{"compound": "La3NdO6", "space_group": "No. 206", "method": "r²SCAN", "V/N [Å³ per atom]": 18.1}
{"compound": "Pr5Pt2Bi", "space_group": "I4/mcm", "method": "r²SCAN", "formation energy per atom [eV per atom]": -0.94}